First-principles data

| crystal | system | functional | remark | BE(Ti 2p3/2) relative to the Fermi edge with single-line experimental calibration [eV] |
|---|---|---|---|---|
| bare TiN (100) substrate | surface Ti atom (bonded to 5 N and H; 0.1 Å below the adsorbate-free surface's top heavy atom) beside intact adsorbed SiHMe3, coverage 0.86 per nm² | PBEsol ΔSCF on r2SCAN+rVV10 geometries | its lab check passed, but had no case like this; its calibration, in a metal, may not carry over | 454.79 |
| clean C54 TiSi2(001) surface | surface Ti atom (bonded to H and 8 Si, and to C and Mg of the adsorbate; level with the adsorbate-free surface's top heavy atom) beside intact adsorbed MgCp2, coverage 0.64 per nm² | PBEsol ΔSCF on r2SCAN+rVV10 geometries | its lab check passed, but had no case like this; the thin slab distorts; the surface is metastable, as it has a lower form; partly dissociated, with a bond stretched by over 18%; its calibration, in a metal, may not carry over | 453.93 |